| Formula | Symmetry | Case | Theory | Remark | Result |
|---|---|---|---|---|---|
| Ca2SnS4 | No. 62 | p-type carriers | HSE06 + SOC | - | S (900 K, doping 1e+18 cm⁻³) 721 μV K⁻¹; S (900 K, doping 1e+19 cm⁻³) 523 μV K⁻¹; S (900 K, doping 1e+20 cm⁻³) 328 μV K⁻¹; S (900 K, doping 1e+21 cm⁻³) 148 μV K⁻¹ |
| Ag2PO3F | No. 15 | electrons in the conduction band | r2SCAN + SOC | - | S (900 K, doping 1e+18 cm⁻³) -539 μV K⁻¹; S (900 K, doping 1e+19 cm⁻³) -343 μV K⁻¹; S (900 K, doping 1e+20 cm⁻³) -158 μV K⁻¹ |
| La4N2Se2S | C2/m | holes | r2SCAN + SOC | The undoped crystal's own electrons and holes change the coefficient by 10 μV/K or more up to 10¹⁸ per cm³ at 900 K, and the second set's often at heavier doping and lower temperature too. Those values hang on the gap, and on giving electrons and holes the same relaxation time. r2SCAN usually makes a gap too narrow. HSE06 gives these bands a gap of 1.62 eV | S (900 K, doping 1e+18 cm⁻³) 624 μV K⁻¹; S (900 K, doping 1e+19 cm⁻³) 463 μV K⁻¹; S (900 K, doping 1e+20 cm⁻³) 272 μV K⁻¹; S (900 K, doping 1e+21 cm⁻³) 120 μV K⁻¹ |
| Ag2SiP2 | No. 122 | electrons in the conduction band | r2SCAN + SOC | The undoped crystal's own electrons and holes change the coefficient by 10 μV/K or more up to 10¹⁸ per cm³ at 600 K and up to 10¹⁹ at 900 K, and the second set's often at heavier doping and lower temperature too. Those values hang on the gap, and on giving electrons and holes the same relaxation time. r2SCAN usually makes a gap too narrow. HSE06 gives these bands a gap of 0.62 eV | S (900 K, doping 1e+18 cm⁻³) -138 μV K⁻¹; S (900 K, doping 1e+19 cm⁻³) -247 μV K⁻¹; S (900 K, doping 1e+20 cm⁻³) -106 μV K⁻¹ |
| ordered Sn0.75Ge0.25Te | No. 160 | p-type carriers | r2SCAN + SOC | The undoped crystal's own electrons and holes change the coefficient by 10 μV/K or more up to 10¹⁸ per cm³ at 300 K, up to 10¹⁹ at 600 K and up to 10¹⁹ at 900 K, and the second set's often at heavier doping and lower temperature too. Those values hang on the gap, and on giving electrons and holes the same relaxation time. r2SCAN usually makes a gap too narrow. HSE06 gives these bands a gap of 0.17 eV | S (900 K, doping 1e+18 cm⁻³) 114 μV K⁻¹; S (900 K, doping 1e+19 cm⁻³) 180 μV K⁻¹; S (900 K, doping 1e+20 cm⁻³) 219 μV K⁻¹; S (900 K, doping 1e+21 cm⁻³) 92 μV K⁻¹ |
| BaZnCl4 | Pbcn | electrons | r2SCAN + SOC | - | S (900 K, doping 1e+18 cm⁻³) -606 μV K⁻¹; S (900 K, doping 1e+19 cm⁻³) -410 μV K⁻¹; S (900 K, doping 1e+20 cm⁻³) -231 μV K⁻¹; S (900 K, doping 1e+21 cm⁻³) -100 μV K⁻¹ |
| AgAlGeTe4 | No. 82 | p-type carriers | HSE06 + SOC | - | S (900 K, doping 1e+18 cm⁻³) 561 μV K⁻¹; S (900 K, doping 1e+19 cm⁻³) 415 μV K⁻¹; S (900 K, doping 1e+20 cm⁻³) 244 μV K⁻¹; S (900 K, doping 1e+21 cm⁻³) 114 μV K⁻¹ |
| CuGaCOCl4 | No. 2 | p-type carriers | r2SCAN + SOC | The holes are so heavy that they may hop rather than move in bands, which the calculation assumes | S (900 K, doping 1e+18 cm⁻³) 832 μV K⁻¹; S (900 K, doping 1e+19 cm⁻³) 634 μV K⁻¹; S (900 K, doping 1e+20 cm⁻³) 435 μV K⁻¹; S (900 K, doping 1e+21 cm⁻³) 236 μV K⁻¹ |